With r2SCAN+rVV10, we obtain for HfMoN2 (space group C2/m) a density of states within about 0.2 eV of the Fermi energy of 0.206 states/eV per atom.
Calculations on trigonal Sn2GeSe6 (space group P-31m, #162) with LDA yield a bulk modulus B0 of 38 GPa.
Calculations on tetragonal ZrOSe (space group P-4m2, #115) (fixed ZrOS cell) with PBEsol yield an average electron effective mass of 0.40 m_e.
With rSCAN, we obtain for tetragonal SnTiSr2O6 (space group P4/mmm, #123) (under 9 GPa pressure) a theoretical lowest direct band-gap energy E_dir of 3.623 eV.
Calculations on cubic PbLi3 (space group Fm-3m, #225) with PBE yield an elastic stiffness coefficient c44 of 31.86 GPa and a ν_VRH of 0.236.
With PBE, we obtain for rhombohedral In2Sc5N7 (space group R-3m, #166) an average electron effective mass of 0.50 m_e.
With PBE, we obtain for orthorhombic TiZr3O8 (space group Amm2, #38) (under uniaxial strain of -1% in the [100] direction) a longest O bond length in the first coordination shell of 2.097 Å and an average transverse strain of 0.392 %.
Calculations on PbSnSSe (space group P4/mmm) with PET-OMat-S (machine-learned potential) yield an average volume per atom of 27.6 A^3/atom.
With PBE, we obtain for ellisite (Tl3AsS3) a theoretical energy band gap of 1.07 eV.
Calculations on monoclinic ZnMg2O3 (space group C2/m, #12) (-2% (010) biaxial strain) with rigid-ion Morse (force field) yield an average volume per atom of 9.1 A^3/atom.
Calculations on monoclinic AlGa2SbAs2 (space group Pm, #6) with RPBE yield a theoretical lowest direct band-gap energy E_dir of 0.350 eV.
With PBE, we obtain for tetragonal Ga5P2As2Sb (space group I-4m2, #119) (remark: doubtful: the gap is so narrow that the bands may be inverted) a harmonic mean of the directional hole effective masses of 0.061 m_e.
Calculations on TiMoSi4 (space group F222) (-2% uniaxial strain along [100]) with PBEsol yield a density of states within about 0.2 eV of the Fermi energy of 0.348 states/eV per atom, an energy relative to the unstrained structure of 7.091 meV/atom and a uniaxial stress (tension positive) of -8.312 GPa.
Calculations on trigonal K3ClI2 (space group P-3m1, #164) (-2.4% (11-20) biaxial strain) with MACE-MPA-0 (machine-learned potential) yield an average volume per atom of 40.0 A^3/atom.
With PET-MAD-S 1.6 (machine-learned potential), we obtain for a nanosheet of MoSTe (uniaxial Δa/a0 = +1%, with a the shortest lattice vector) an energy relative to the unstrained structure of 1.045 meV/atom and a uniaxial membrane stress (negative in compression) of 0.975 N/m.
Calculations on cubic BiFeV (space group F-43m, #216) with GW (G0W0@PBE) yield a theoretical energy band gap of 0.41 eV.